According to PBE, CoIr2NiSi4 in Pm, No. 6 (at a pressure of 12 GPa) has a DOS within ~0.2 eV of EF of 0.398 states/eV per atom.
At the PBEsol level, Zr3Co3Ge2Si in P-6, No. 174 shows a DOS within ~0.2 eV of EF of 0.708 states/eV per atom and a spin polarization around the Fermi energy of 5.05 %.
According to PBE+D2, ScTiCu2 in P4/mmm (-3.6% biaxial strain in the (001) plane) has a DOS within ~0.2 eV of EF of 1.303 states/eV per atom, a mean Fermi velocity ⟨vF⟩ of 2.252 10⁵ m/s, a maximum site-projected spin moment of 0.001 Bohr magnetons and an energy relative to the unstrained structure of 27.02 meV per atom.
At the PBEsol level, RhCu in P-6m2, No. 187 shows a DOS within ~0.2 eV of EF of 1.383 states/eV per atom, a mean Fermi velocity ⟨vF⟩ of 2.678 10⁵ m/s, a spin polarization around the Fermi energy of -6.81 % and a maximum site-projected spin moment of 0.149 Bohr magnetons.
At the PBEsol level, Zr2TiVSi4 in Pmm2, No. 25 (at a pressure of 12 GPa) shows a DOS within ~0.2 eV of EF of 0.487 states/eV per atom.
According to rVV10, L12-ordered Cu3Ag ((001) in-plane biaxial strain of -2%) has a DOS within ~0.2 eV of EF of 0.277 states/eV per atom.
At the r²SCAN+rVV10 level, PtNiCu2Al4 in Pmmm, No. 47 ((001) in-plane biaxial strain of -3%) shows a DOS within ~0.2 eV of EF of 0.252 states/eV per atom.
According to LDA, Ta2PdS6 in C2/m, No. 12 has a DOS within ~0.2 eV of EF of 0.148 states/eV per atom.
At the PBEsol level, CuSbF4 in Cmmm, No. 65 (at a pressure of 12 GPa) (remark: doubtful) shows a DOS within ~0.2 eV of EF of 0.437 states/eV per atom.
At the PBEsol level, Re2Pt2SnSb in R3m, No. 160 (same cell size and shape as Mn2Pt2SnSb) shows a DOS within ~0.2 eV of EF of 1.211 states/eV per atom, a spin polarization around the Fermi energy of 17.30 % and a maximum site-projected spin moment of 1.180 Bohr magnetons.
According to AM05, CrVCN in R3m, No. 160 has a DOS within ~0.2 eV of EF of 0.733 states/eV per atom, a mean Fermi velocity ⟨vF⟩ of 2.200 10⁵ m/s, a spin polarization around the Fermi energy of 44.22 % and a maximum site-projected spin moment of 1.683 Bohr magnetons.
At the LDA level, Pd3Co3Si2Ge in Pm, No. 6 shows a DOS within ~0.2 eV of EF of 0.852 states/eV per atom, a spin polarization around the Fermi energy of -35.97 % and a maximum site-projected spin moment of 0.838 Bohr magnetons.
At the PBEsol level, Zr2Ag in I4/mmm, No. 139 (at a pressure of 1.5 GPa) shows a DOS within ~0.2 eV of EF of 0.647 states/eV per atom and a mean Fermi velocity ⟨vF⟩ of 4.248 10⁵ m/s.
At the PBE level, ordered AlTe0.5Se0.5 in Fmmm, No. 69 (same cell size and shape as Ga2TeSe) shows a DOS within ~0.2 eV of EF of 0.089 states/eV per atom.
At the PBEsol level, TiYSc2O6 in P4/mmm, No. 123 shows a DOS within ~0.2 eV of EF of 0.397 states/eV per atom, a spin polarization around the Fermi energy of 100 % and a maximum site-projected spin moment of 1.089 Bohr magnetons.
According to PBE, a two-dimensional (2D) nanosheet of CuAlAsI (isotropic in-plane strain of +1.2%) has a DOS within ~0.2 eV of EF of 0.534 states/eV per atom, an energy relative to the unstrained structure of 1.889 meV per atom and an average in-plane stress (tensile positive) of 0.682 N/m.
According to PBE, Li5Sb in R32, No. 155 ((0001) in-plane biaxial strain of +0.8%) has a DOS within ~0.2 eV of EF of 0.404 states/eV per atom, an energy relative to the unstrained structure of 0.355 meV per atom and a mean biaxial stress (tension positive) of 0.446 GPa.
At the r2SCAN level, B2 NiAl in Pm-3m, No. 221 (-2.4% axial strain in the [001] direction) shows a DOS within ~0.2 eV of EF of 0.399 states/eV per atom, a mean Fermi velocity ⟨vF⟩ of 7.571 10⁵ m/s and an applied uniaxial stress (σ > 0 for tension) of -2.205 GPa.
At the LDA level, ZrVSi2 in Pmn21 (+1.8% shear strain between [001] and [010]) shows a DOS within ~0.2 eV of EF of 0.661 states/eV per atom, an energy relative to the unstrained structure of 1.562 meV per atom and a stress in shear of 1.897 GPa.
According to PBE, hcp Ru ((10-10) in-plane biaxial strain of -3%) has a DOS within ~0.2 eV of EF of 0.771 states/eV per atom, a mean Fermi velocity ⟨vF⟩ of 6.926 10⁵ m/s, an energy relative to the unstrained structure of 55.68 meV per atom and a mean biaxial stress (tension positive) of -22.57 GPa.
At the LDA level, hexagonal WC in P-6m2 shows a DOS within ~0.2 eV of EF of 0.148 states/eV per atom.
According to r²SCAN+rVV10, CoBN2 in P-3m1, No. 164 (at a pressure of 8 GPa) has a DOS within ~0.2 eV of EF of 0.302 states/eV per atom.
At the SCAN level, IrPt3Si4 in Pm shows a DOS within ~0.2 eV of EF of 0.221 states/eV per atom.
According to PBE, CdSnN2 in P3m1 has a DOS within ~0.2 eV of EF of 0.185 states/eV per atom and a mean Fermi velocity ⟨vF⟩ of 1.801 10⁵ m/s.